Relaxed structures from a DFT study of F on N's site at the perfect basal screw dislocation in GaN (P63mc)

They can include metastable forms and reference structures, such as a clean host or a free molecule. Learned potentials proposed many of the starting structures, and made any amorphous part.

The defect in the dipole's cell (FGa288N287), relaxed in r2SCAN:
576
Lattice="16.6421 -15.5336 1.5917 16.5744 15.5336 -1.592 0 0 12.7345" pbc="T T T"
N 23.268 7.47 -0.714
Ga 10.365 8.078 -0.619
N 12.206 7.449 -0.469
Ga 21.426 8.108 -0.527
N 21.434 10.053 -0.501
Ga 12.209 10.666 -0.483
N 21.438 4.889 -0.406
Ga 12.218 5.498 -0.411
N 17.737 7.459 -0.407
Ga 15.896 8.093 -0.397
N 15.9 10.042 -0.401
Ga 17.738 10.684 -0.399
N 15.904 4.864 -0.307
Ga 17.735 5.512 -0.322
N 17.734 12.633 -0.326
Ga 15.895 13.266 -0.3
N 12.202 2.263 -0.176
Ga 21.405 2.945 -0.216
N 17.719 2.269 -0.125
Ga 15.885 2.915 -0.136
Ga 17.755 0.321 0.133
N 15.928 -0.318 0.15
N 21.451 -0.321 0.246
Ga 12.237 0.319 0.186
N 26.117 2.248 0.237
N 3.86 2.275 0.206
Ga 29.753 2.913 0.172
N 17.766 -2.903 0.341
Ga 15.926 -2.268 0.309
N 12.245 -2.911 0.391
Ga 21.461 -2.274 0.445
N 10.427 -0.321 0.379
Ga 23.258 0.359 0.371
Ga 10.411 -2.264 0.531
N 10.406 -5.482 0.64
Ga 7.608 2.902 0.564
Ga 24.45 3.061 0.614
N 7.612 4.852 0.616
Ga 26.107 5.55 0.584
Ga 23.308 -4.856 0.675
N 23.3 -2.894 0.665
Ga 6.7 -4.841 0.929
N 24.258 4.915 0.91
Ga 24.205 8.093 0.865
N 27.012 -5.502 0.951
N 6.689 -2.889 0.959
Ga 9.442 5.486 0.971
N 9.43 7.44 0.958
Ga 27.019 -2.273 1.064
N 20.499 7.468 1.084
Ga 13.133 8.086 1.129
N 13.137 10.035 1.113
Ga 20.503 10.685 1.109
N 28.85 -2.917 1.204
Ga 4.853 -2.267 1.171
N 27.012 -0.32 1.212
N 9.391 2.249 1.249
N 13.146 4.859 1.204
Ga 20.492 5.531 1.175
N 14.975 7.453 1.195
Ga 18.656 8.103 1.176
N 18.663 10.049 1.184
Ga 14.975 10.676 1.192
Ga 6.643 0.352 1.314
N 18.665 4.868 1.278
Ga 14.978 5.504 1.269
N 14.973 12.625 1.276
Ga 18.658 13.27 1.274
N 4.836 -0.318 1.387
N 32.534 -0.318 1.449
Ga 28.839 0.314 1.402
N 20.467 2.265 1.422
Ga 13.13 2.912 1.405
Ga 18.616 2.918 1.441
Ga 1.147 0.329 1.476
N 14.965 2.27 1.471
N 15.006 -13.264 1.712
Ga 18.68 -12.612 1.746
Ga 14.996 0.322 1.722
N 13.173 -0.321 1.794
N 18.689 -0.317 1.759
Ga 20.516 0.32 1.786
N 28.812 2.262 1.756
Ga 4.794 2.926 1.838
N 18.698 -10.661 1.908
Ga 15.021 -10.029 1.909
N 15.006 -2.907 1.916
Ga 18.684 -2.272 1.926
Ga 26.997 2.919 1.903
N 13.184 -10.673 1.964
Ga 20.534 -10.022 2
N 15.009 -8.079 1.988
Ga 18.693 -7.442 2.011
N 18.694 -5.491 2.008
Ga 15.008 -4.856 1.995
N 20.523 -2.909 2.033
Ga 13.168 -2.268 1.958
Ga 9.443 0.321 1.962
N 6.588 2.243 2.026
N 20.533 -8.072 2.103
Ga 13.172 -7.44 2.05
N 13.17 -5.493 2.07
Ga 20.533 -4.866 2.085
N 24.245 -0.262 2.146
N 27 4.857 2.144
N 9.478 -8.055 2.211
Ga 9.472 -4.85 2.249
N 9.462 -2.902 2.163
Ga 6.663 5.486 2.198
Ga 24.235 -7.454 2.312
N 24.241 -5.493 2.29
Ga 24.251 -2.275 2.254
N 7.633 -5.49 2.499
Ga 26.081 -4.865 2.529
Ga 7.639 -2.252 2.541
Ga 23.277 5.467 2.548
N 23.268 7.421 2.475
N 26.067 -2.906 2.618
N 10.388 4.85 2.603
Ga 10.366 8.075 2.563
N 12.207 7.448 2.714
Ga 21.434 8.095 2.659
N 21.437 10.044 2.682
Ga 12.211 10.666 2.7
N 3.921 -2.899 2.763
Ga 29.777 -2.274 2.82
N 7.685 -0.31 2.755
Ga 26.042 0.326 2.809
Ga 10.375 2.906 2.838
N 21.422 4.877 2.781
Ga 12.218 5.498 2.772
N 17.737 7.459 2.775
Ga 15.895 8.093 2.786
N 15.9 10.042 2.782
Ga 17.737 10.684 2.784
F 22.99 2.264 2.939
N 15.903 4.865 2.875
Ga 17.734 5.512 2.863
N 17.734 12.633 2.857
Ga 15.895 13.266 2.882
N 2.076 -0.315 3.042
N 29.776 -0.324 2.977
Ga 3.901 0.341 3.027
N 12.202 2.263 3.007
Ga 15.878 2.916 3.049
Ga 21.161 2.998 3.008
Ga 31.606 0.321 3.056
N 17.714 2.274 3.066
N 17.758 -13.259 3.316
Ga 15.93 -12.619 3.319
N 15.924 -0.319 3.333
Ga 17.749 0.324 3.319
Ga 12.236 0.318 3.37
N 3.86 2.275 3.39
Ga 29.751 2.913 3.353
N 15.939 -10.669 3.488
Ga 17.775 -10.026 3.506
N 17.764 -2.906 3.526
Ga 15.924 -2.269 3.494
N 21.434 -0.338 3.456
N 25.93 2.25 3.468
N 21.463 -10.657 3.593
Ga 12.267 -10.027 3.583
N 12.242 -8.079 3.648
N 17.77 -8.077 3.595
Ga 15.931 -7.442 3.581
N 15.931 -5.492 3.589
Ga 17.769 -4.858 3.592
N 12.244 -2.914 3.575
Ga 21.427 -2.318 3.639
N 10.427 -0.322 3.562
Ga 21.464 -7.447 3.71
N 21.467 -5.488 3.698
Ga 12.245 -4.858 3.668
Ga 10.41 -2.265 3.714
Ga 23.278 0.004 3.739
Ga 7.609 2.902 3.747
Ga 10.406 -7.435 3.801
N 10.404 -5.49 3.83
N 7.613 4.852 3.799
Ga 26.049 5.489 3.776
N 23.301 -8.091 3.882
Ga 23.307 -4.859 3.86
N 23.295 -2.882 3.853
Ga 24.199 8.086 4.045
N 27.014 -5.506 4.13
Ga 6.7 -4.842 4.112
N 6.689 -2.891 4.143
N 24.203 4.804 4.129
N 9.431 7.44 4.142
Ga 9.443 5.486 4.155
Ga 27.018 -2.273 4.251
Ga 24.27 2.881 4.331
N 20.498 7.47 4.269
Ga 13.133 8.084 4.312
N 13.138 10.034 4.296
Ga 20.504 10.683 4.291
N 28.85 -2.917 4.386
Ga 4.853 -2.267 4.354
N 27.02 -0.32 4.392
N 9.391 2.249 4.432
N 13.146 4.858 4.388
Ga 20.486 5.539 4.39
N 14.975 7.453 4.379
Ga 18.654 8.103 4.36
N 18.663 10.049 4.367
Ga 14.975 10.675 4.376
Ga 6.644 0.352 4.497
N 18.659 4.872 4.463
Ga 14.978 5.504 4.454
N 14.974 12.624 4.459
Ga 18.658 13.269 4.457
N 4.837 -0.318 4.571
N 32.535 -0.318 4.63
Ga 28.846 0.311 4.581
N 20.42 2.266 4.623
Ga 13.129 2.911 4.59
Ga 1.148 0.328 4.658
N 14.962 2.27 4.657
Ga 18.591 2.925 4.657
N 15.003 -13.265 4.894
Ga 18.681 -12.612 4.93
N 18.671 -0.322 4.943
Ga 14.993 0.321 4.907
N 28.805 2.26 4.926
N 13.171 -0.322 4.977
Ga 20.487 0.323 4.991
Ga 4.795 2.925 5.022
N 18.698 -10.662 5.092
Ga 15.02 -10.029 5.094
N 15.005 -2.909 5.1
Ga 13.166 -2.27 5.142
Ga 18.677 -2.275 5.117
Ga 9.443 0.321 5.145
Ga 26.994 2.911 5.079
N 13.183 -10.674 5.15
Ga 20.534 -10.024 5.184
N 15.008 -8.08 5.172
Ga 13.17 -7.443 5.234
Ga 18.691 -7.444 5.196
N 18.691 -5.493 5.193
Ga 15.007 -4.858 5.179
N 20.516 -2.916 5.235
N 6.589 2.242 5.21
N 20.532 -8.075 5.286
N 13.17 -5.496 5.254
Ga 20.531 -4.871 5.279
N 9.461 -2.903 5.347
N 26.992 4.851 5.327
N 9.459 -8.096 5.396
Ga 9.469 -4.851 5.433
N 24.301 -0.394 5.354
Ga 6.663 5.485 5.382
Ga 24.235 -7.456 5.496
N 24.242 -5.495 5.474
Ga 24.263 -2.341 5.495
N 7.631 -5.496 5.679
Ga 26.091 -4.882 5.716
Ga 7.638 -2.252 5.725
Ga 23.261 5.493 5.741
N 23.266 7.44 5.659
N 26.09 -2.933 5.808
N 10.388 4.849 5.786
Ga 10.367 8.072 5.751
Ga 21.431 8.101 5.847
N 3.921 -2.901 5.945
N 7.685 -0.31 5.938
N 23.181 2.199 5.909
N 12.209 7.446 5.898
N 21.435 10.048 5.867
Ga 12.214 10.662 5.885
Ga 29.779 -2.275 6.003
Ga 26.078 0.307 6.009
Ga 10.375 2.906 6.023
N 21.425 4.871 5.96
Ga 12.219 5.496 5.957
N 17.736 7.461 5.959
Ga 15.894 8.093 5.971
N 15.9 10.042 5.966
Ga 17.738 10.683 5.969
N 17.735 12.632 6.041
N 15.9 4.865 6.06
Ga 17.731 5.515 6.053
Ga 15.897 13.266 6.065
N 2.077 -0.315 6.224
N 29.781 -0.324 6.158
Ga 3.902 0.34 6.211
Ga 31.61 0.321 6.238
N 12.202 2.263 6.192
Ga 15.872 2.916 6.24
Ga 21.391 2.924 6.151
N 17.701 2.27 6.262
N 17.759 -13.26 6.498
Ga 15.93 -12.618 6.5
N 15.918 -0.32 6.519
Ga 17.741 0.323 6.51
Ga 29.75 2.914 6.53
N 21.446 -0.329 6.617
Ga 12.236 0.318 6.554
N 3.861 2.275 6.573
N 15.94 -10.669 6.671
Ga 17.775 -10.027 6.69
N 17.76 -2.906 6.714
Ga 15.921 -2.27 6.679
N 10.426 -0.322 6.746
N 25.992 2.245 6.654
N 21.463 -10.657 6.777
Ga 12.255 -10.028 6.762
N 12.238 -8.08 6.83
N 17.77 -8.077 6.78
Ga 15.931 -7.442 6.765
N 15.93 -5.493 6.773
Ga 17.767 -4.858 6.777
N 12.243 -2.916 6.759
Ga 21.456 -2.287 6.824
Ga 23.258 0.318 6.779
Ga 21.463 -7.453 6.896
N 21.464 -5.501 6.884
Ga 12.242 -4.862 6.85
Ga 10.41 -2.265 6.897
Ga 7.608 2.901 6.931
Ga 10.397 -7.447 6.976
N 10.402 -5.497 7.009
N 7.613 4.851 6.984
Ga 26.052 5.501 6.963
N 23.302 -8.094 7.066
Ga 23.304 -4.878 7.055
N 23.289 -2.924 7.054
Ga 24.202 8.093 7.229
N 27.017 -5.511 7.321
Ga 6.7 -4.843 7.294
N 6.689 -2.891 7.325
N 24.22 4.848 7.312
Ga 9.443 5.484 7.34
N 9.432 7.436 7.328
Ga 27.028 -2.284 7.44
Ga 24.216 2.9 7.362
Ga 4.853 -2.268 7.537
N 20.499 7.462 7.451
Ga 13.134 8.084 7.497
Ga 18.658 8.1 7.544
N 13.14 10.032 7.482
Ga 20.503 10.685 7.476
N 28.859 -2.923 7.572
N 27.044 -0.334 7.581
N 9.391 2.249 7.616
N 13.146 4.858 7.573
N 18.66 4.872 7.646
Ga 14.978 5.504 7.64
Ga 20.493 5.517 7.558
N 14.975 7.453 7.563
N 18.663 10.048 7.551
Ga 14.977 10.675 7.56
N 14.978 12.623 7.643
Ga 18.657 13.27 7.641
Ga 6.643 0.352 7.681
N 4.836 -0.319 7.754
N 32.537 -0.318 7.812
Ga 1.15 0.328 7.841
Ga 28.859 0.314 7.768
N 14.96 2.27 7.845
N 20.459 2.27 7.775
Ga 13.128 2.912 7.776
Ga 18.635 2.922 7.821
N 15.003 -13.264 8.073
Ga 18.682 -12.613 8.112
N 18.68 -0.319 8.122
Ga 14.992 0.321 8.093
N 28.822 2.261 8.108
N 13.17 -0.322 8.162
Ga 20.502 0.333 8.157
Ga 4.794 2.925 8.206
Ga 27.004 2.916 8.242
N 13.181 -10.673 8.328
N 18.698 -10.663 8.275
Ga 15.018 -10.029 8.274
N 15.004 -2.908 8.285
Ga 13.166 -2.27 8.325
Ga 18.686 -2.271 8.297
Ga 9.443 0.321 8.329
Ga 20.535 -10.025 8.368
N 15.007 -8.079 8.355
Ga 13.169 -7.442 8.415
Ga 18.694 -7.442 8.38
N 13.169 -5.495 8.436
N 18.694 -5.491 8.377
Ga 15.006 -4.857 8.363
N 20.524 -2.908 8.412
N 6.588 2.242 8.394
N 20.532 -8.077 8.472
Ga 20.534 -4.862 8.46
N 9.462 -2.902 8.529
N 24.294 -0.33 8.462
N 27.002 4.857 8.507
N 9.463 -8.085 8.581
Ga 9.471 -4.85 8.614
Ga 24.251 -2.278 8.646
Ga 6.663 5.484 8.566
Ga 24.237 -7.461 8.683
N 24.244 -5.506 8.662
N 23.268 7.452 8.842
N 7.633 -5.489 8.863
Ga 26.083 -4.872 8.898
Ga 7.639 -2.252 8.907
Ga 23.267 5.505 8.912
Ga 10.366 8.076 8.933
N 26.076 -2.92 8.988
N 10.388 4.849 8.971
Ga 21.429 8.1 9.027
N 3.92 -2.899 9.129
N 7.685 -0.311 9.121
N 23.181 2.219 9.076
N 21.431 4.879 9.143
Ga 12.218 5.497 9.141
N 12.208 7.447 9.082
N 17.737 7.459 9.143
N 21.435 10.049 9.05
Ga 12.212 10.664 9.068
Ga 29.784 -2.277 9.188
Ga 26.068 0.311 9.172
Ga 10.374 2.905 9.207
N 15.903 4.864 9.244
Ga 17.736 5.511 9.232
Ga 15.896 8.093 9.155
N 15.9 10.042 9.15
Ga 17.737 10.683 9.152
N 17.734 12.632 9.226
N 29.791 -0.326 9.343
Ga 21.397 2.929 9.323
Ga 15.896 13.266 9.251
N 2.075 -0.314 9.409
Ga 3.9 0.34 9.395
Ga 31.616 0.321 9.422
N 12.201 2.263 9.377
N 17.721 2.273 9.435
Ga 15.887 2.915 9.418
N 17.761 -13.26 9.68
Ga 15.934 -12.618 9.679
N 15.925 -0.318 9.701
Ga 12.236 0.319 9.738
Ga 17.751 0.326 9.687
Ga 29.768 2.916 9.705
N 21.45 -0.32 9.794
N 3.859 2.275 9.757
N 26.036 2.252 9.829
N 15.941 -10.668 9.851
Ga 12.261 -10.025 9.943
Ga 17.776 -10.025 9.872
Ga 15.932 -7.441 9.947
N 12.244 -2.913 9.943
N 17.765 -2.904 9.895
Ga 15.926 -2.268 9.861
N 10.426 -0.321 9.93
Ga 23.261 0.343 9.912
N 21.463 -10.659 9.962
N 12.242 -8.077 10.014
N 17.77 -8.076 9.963
N 15.931 -5.491 9.956
Ga 12.244 -4.858 10.033
Ga 17.77 -4.855 9.959
Ga 21.461 -2.275 10.001
Ga 21.465 -7.448 10.078
N 21.469 -5.494 10.065
Ga 10.41 -2.263 10.08
Ga 7.608 2.902 10.115
Ga 26.07 5.518 10.138
Ga 10.404 -7.437 10.156
N 10.404 -5.49 10.192
Ga 23.308 -4.859 10.23
N 23.298 -2.901 10.221
N 7.613 4.851 10.168
N 23.301 -8.095 10.252
Ga 24.277 2.933 10.421
Ga 24.207 8.106 10.407
N 27.015 -5.506 10.502
Ga 6.699 -4.84 10.477
N 6.689 -2.888 10.509
N 24.234 4.869 10.489
Ga 9.443 5.486 10.523
N 9.431 7.439 10.511
Ga 27.025 -2.28 10.615
N 20.499 7.466 10.635
Ga 4.853 -2.266 10.721
N 27.046 -0.331 10.75
Ga 20.495 5.52 10.733
N 14.975 7.453 10.747
Ga 13.134 8.085 10.681
Ga 18.658 8.1 10.726
N 13.138 10.034 10.666
N 18.663 10.048 10.735
Ga 14.975 10.675 10.744
Ga 20.502 10.687 10.658
N 28.857 -2.922 10.754
N 9.39 2.249 10.801
N 13.147 4.859 10.756
N 18.664 4.873 10.83
Ga 14.979 5.503 10.821
N 14.974 12.625 10.827
Ga 18.658 13.271 10.825
N 4.836 -0.317 10.938
Ga 28.862 0.312 10.946
Ga 6.643 0.352 10.865
N 32.535 -0.318 11.001
Ga 1.148 0.329 11.027
N 14.965 2.27 11.023
N 20.474 2.279 10.97
Ga 13.131 2.912 10.957
Ga 18.646 2.923 10.999
N 15.017 -13.264 11.255
Ga 18.68 -12.612 11.297
N 13.173 -0.321 11.345
N 18.688 -0.317 11.304
Ga 14.997 0.322 11.274
Ga 20.511 0.34 11.334
N 28.855 2.26 11.285
Ga 4.794 2.926 11.39
Ga 27.057 2.926 11.393
N 13.189 -10.67 11.508
N 18.697 -10.662 11.458
Ga 15.024 -10.027 11.457
N 15.011 -8.078 11.538
Ga 15.009 -4.856 11.546
N 15.006 -2.907 11.467
Ga 13.168 -2.268 11.508
Ga 18.691 -2.269 11.477
Ga 9.442 0.321 11.513
Ga 20.534 -10.023 11.551
Ga 13.173 -7.438 11.597
Ga 18.694 -7.44 11.562
N 13.171 -5.492 11.62
N 18.696 -5.489 11.559
Ga 20.537 -4.859 11.639
N 20.529 -2.904 11.591
N 6.587 2.242 11.578
N 20.532 -8.074 11.654
N 9.462 -2.898 11.712
N 24.292 -0.314 11.654
N 27.015 4.867 11.682
Ga 6.663 5.486 11.749
N 9.469 -8.071 11.763
N 24.243 -5.498 11.841
Ga 9.473 -4.844 11.796
Ga 24.251 -2.262 11.817
Ga 24.236 -7.455 11.864
N 7.635 -5.481 12.046
Ga 26.082 -4.865 12.079
Ga 7.638 -2.251 12.091
Ga 23.262 5.536 12.076
N 26.075 -2.912 12.169
N 10.388 4.85 12.154
N 3.92 -2.897 12.312
N 7.685 -0.31 12.306
Ga 26.073 0.303 12.334
N 23.171 2.213 12.345
Ga 29.778 -2.275 12.372
Ga 10.375 2.906 12.39
N 29.777 -0.324 12.534
N 2.076 -0.314 12.593
Ga 3.901 0.341 12.579
Ga 31.607 0.321 12.61
N 17.759 -13.259 12.866
Ga 15.93 -12.618 12.869
N 15.939 -10.669 13.038
N 21.463 -10.657 13.145
Ga 12.275 -10.019 13.125
Ga 17.775 -10.026 13.056
N 17.77 -8.076 13.146
Ga 15.932 -7.441 13.132
N 15.932 -5.491 13.139
Ga 17.77 -4.855 13.141
N 12.247 -8.073 13.196
N 21.47 -5.492 13.246
Ga 12.247 -4.855 13.218
Ga 10.411 -7.425 13.336
Ga 21.465 -7.447 13.26
N 23.302 -8.092 13.434
